Calculated properties

- Cu2GeSSe2 (space group No. 36): N12 computed bandgap 0.27 eV
- Sr2CaIn2Sb4 (space group C2/m): r2SCAN average distance from Sr to its 7 nearest neighbors 3.510 Å